First-principles data

GaP (gallium monophosphide), H_i-Mg_Ga pair, charge -1, spin 1/2, about Cs symmetry, nucleus: P with 4 Ga at 2.35 to 2.37 Å, 2.37 Å from the atom with the most spin by HSE06 (remark: this charge is never the stable one; the isotropic part lacks core polarization) -> principal ³¹P hyperfine value (smallest in size) 160 MHz, principal ³¹P hyperfine value (middle in size) 164 MHz, principal ³¹P hyperfine value (largest in size) 210 MHz